DFT results

Si-site Ni in sinoite (Si2N2O) (charge -1, spin 3/2, about C1 symmetry, nucleus: Ni with 1 O at 1.78 Å and 3 N at 1.87 to 1.88 Å, part of the defect and with the most spin) was studied in HSE06 (remark: transition-metal guests' couplings missed their lab check; the orbital term is left out, and may be large), where its ⁶¹Ni anisotropic hyperfine interaction constant b (A∥ = a + 2b) equals -9.66 MHz.